Computed values

When CdTe [F-43m] (in biaxial tension in (111), equal strains in the plane, free along its normal) is calculated with r²SCAN (remark: past the first instability in r2SCAN), the in-plane normal stress (along [1-10], at the highest stress, positive in tension) is 6.71 GPa, the in-plane normal stress (perpendicular to [1-10] in the plane, at the highest stress, positive in tension) is 6.71 GPa, the shortest Cd-Te distance (among the unstrained crystal's neighbours, at the highest stress) is 2.78 Å and the longest Cd-Te distance (among the unstrained crystal's neighbours, at the highest stress) is 3.26 Å.